Simulation summary

1. tetragonal Ni2Pt5Co2Fe [P4/mmm, no. 123]: GGA-PBEsol transverse speed of sound in a polycrystal 2.670 km/s, elastic Debye temperature 377.6 K
2. Ga3RhY2, (10-10) thin film, about 14 Å thick (on the ordered crystal's own axes): r²SCAN density of states within about 0.2 eV of the Fermi level 0.411 states/eV per atom
3. tetragonal Al4TaTi [I-4m2, no. 119], neutral point defect V_Ta, 24-atom cell: r2SCAN+D3(BJ) density of states within about 0.4 eV of the Fermi level 0.396 states/eV per atom
4. TaMnCo2 [Fm-3m], (110) surface, 8.3 Å film: PBEsol+DMFT computed band gap 0.00 eV
5. triclinic Ge7Si7C2 [P1, no. 1], point defect Sn_Si (site 2 of 7), 1 in 14: r²SCAN substitution energy 0.78 eV
6. Ni2SiO4 [Fd-3m], Te substituting for Ni, 1 in 8: HSE06 substitution energy 5.78 eV
7. monoclinic Sc10BC [C2/m, no. 12]: GGA-PBEsol density 3.095 g/cm³, mean distance to the nearest neighbour 2.728 Å, lattice constant a 26.91 Å, lattice constant b 3.238 Å, lattice constant c 5.829 Å, β of the conventional cell 93.61 °
8. tetragonal CuAu8 [I4/mmm, no. 139]: GGA-PBEsol density of states within about 0.4 eV of the Fermi level 0.273 states/eV per atom
9. orthorhombic GaIn3P4 [I2_12_12_1, no. 24], neutral point defect P_In (site 2 of 3), 32-atom cell: HSE06 (remark: doubtful) net spin moment of the cell 0.000 μB
10. Ti4TlIn3Sn4 [Cm]: r²SCAN energy of formation -0.13 eV/atom
11. tetragonal AlMn2Si (100) surface [I4/mmm, no. 139], 5.6 Å film: HSE06 density of states within about 0.2 eV of the Fermi level 0.210 states/eV per atom, spin polarisation near the Fermi level -7.36 %, largest spin moment on one atom 3.942 μB
12. hexagonal CuScGe [P-62m, no. 189]: r²SCAN density of states within about 0.2 eV of the Fermi level 0.152 states/eV per atom
13. rhombohedral MgK2C2O6 [R-3m, no. 166], neutral point defect V_C, 33-atom cell, from the pure elements: GGA-PBEsol defect formation energy 10.11 eV
14. FeNiB [Ima2]: GGA-PBEsol volume 8.7 Å³/atom
15. Ag2InBS4 [I-4]: HSE06 energy of formation -0.44 eV/atom
16. hexagonal Pt3Hf5 [P6_3/mcm, no. 193], neutral point defect Hf_Pt, 32-atom cell: r²SCAN density of states within about 0.4 eV of the Fermi level 0.784 states/eV per atom
17. orthorhombic AuLa2 [Pnma, no. 62], point defect Cu_Au, 1 in 8: r²SCAN lattice constant a 7.464 Å, lattice constant b 5.171 Å, lattice constant c 9.430 Å, mean distance from the doped site to its 7 nearest neighbours 3.104 Å, change in volume per atom -0.880 %
18. ZrTi4Fe5 [P4/mmm], (110) surface, 8.4 Å film: v2-sregTM density of states within about 0.2 eV of the Fermi level 0.885 states/eV per atom
19. silver aluminate, (100) thin film, about 11 Å thick, with Cu for the outermost Ag: r²SCAN electron affinity 4.04 eV
20. tetragonal AlIn4PAs4 [I-4m2, no. 119]: PET-MAD-S 1.6 (machine-learned potential) lowest optical phonon at the zone centre (negative if imaginary) 46.78 cm⁻¹
21. rhombohedral Fe9YLa2 [R-3m, no. 166], neutral point defect V_Fe (site 2 of 3), 36-atom cell, from the pure elements: GGA-PBEsol defect formation energy 1.57 eV
22. triclinic Al2Cs2P2O9 [P-1, no. 2], neutral point defect V_P, 45-atom cell: HISS (remark: doubtful) computed widest gap near the Fermi level 3.565 eV
23. tetragonal Zn3PdRh2 [P4/mmm, no. 123]: r²SCAN lattice constant a 3.007 Å, lattice constant c 8.985 Å, density 10.39 g/cm³, mean distance to the nearest neighbour 2.586 Å, mean distance from Pd to its 8 nearest neighbours 2.635 Å
24. monoclinic lithium fluorosulfonate [C2/m, no. 12], nanosheet, 1 layer: r2SCAN+rVV10 ionization energy 8.44 eV
25. trigonal Al2ScSi2 [P-3m1, no. 164]: SevenNet-l3i5 (machine-learned potential) energy of formation -0.32 eV/atom
26. orthorhombic RhIrLa2Mg4 (010) surface [Amm2, no. 38], 6.2 Å film: r²SCAN mean distance to the nearest neighbour 2.650 Å, distance between the film's outermost nuclei 4.387 Å, shortest distance between two atoms 2.357 Å
27. trigonal MoRbTeO6 [P312, no. 149]: GGA-PBEsol energy of formation -1.67 eV/atom
28. hexagonal AlAuHf (11-20) surface [P-6m2, no. 187], 6.6 Å film: MS1 density of states within about 0.2 eV of the Fermi level 0.745 states/eV per atom
29. rock-salt neptunium monosulfide (001) surface, 13.5 Å film: GGA-PBEsol work function 2.92 eV
30. orthorhombic Cd3MgSe2Te2 [Cmm2, no. 35], point defect Sb_Cd (site 1 of 2), 1 in 12: LDA net spin moment of the cell 0.926 μB, largest spin moment on one atom 0.210 μB
31. tetragonal zinc indium selenide [P-42m, no. 111], point defect Te_Se, 1 in 16: r²SCAN lattice constant a 5.829 Å, lattice constant c 5.736 Å, mean distance from the doped site to its 3 nearest neighbours 2.731 Å, change in volume per atom 1.554 %
32. tetragonal Ti4CO (110) surface [I4_1md, no. 109], 4.9 Å film: GGA-PBEsol computed band gap 0.00 eV